Simulation summary

Q: What does r2SCAN meta-GGA give for the nearest metal to an H on metal at an O vacancy holding one H (charge +1) in amorphous indium gallium zinc oxide with an atomic ratio of In:Ga:Zn = 1:3:6 (remark: such values missed their lab check; a learned potential made the glass; some sites include a lasting rearrangement of the glass)?
A: The magnitude of the strongest ⁷¹Ga NMR quadrupolar coupling C_Q among 13 such Ga sites is 28.3 MHz and the 1σ dispersion of the absolute quadrupole coupling constant C_Q of gallium-71 over 13 sites occupied by gallium is 6.6 MHz.

Q: What does LAK on r2SCAN geometries give for the nearest metal to an H on metal at an O vacancy holding one H (charge -1; with two electrons trapped on metals) in amorphous In-Ga oxide (In:Ga = 1:2) (remark: such values missed their lab check; a learned potential made the glass; some sites may ionize in a larger cell; some sites aren't minima in HSE06; some sites include a lasting rearrangement of the glass; most sites are probably less stable than at charge +1)?
A: The absolute ⁷¹Ga C_Q (mean of 21 sites where that metal is Ga) is 25.1 MHz, the minimum absolute ⁷¹Ga quadrupolar coupling constant C_Q among 21 sites where that atom is Ga is 8.1 MHz, the magnitude of the strongest ⁷¹Ga NMR quadrupolar coupling C_Q among 21 such Ga sites is 39.1 MHz, the 1σ dispersion of the absolute quadrupole coupling constant C_Q of gallium-71 over 21 sites occupied by gallium is 8.3 MHz, the mean ⁷¹Ga NQCC magnitude C_Q, averaged over the 12 sites bonded to 3 O and 1 H is 24.7 MHz and the mean ⁷¹Ga NQCC magnitude C_Q, averaged over the 9 sites bonded to 4 O and 1 H is 25.7 MHz.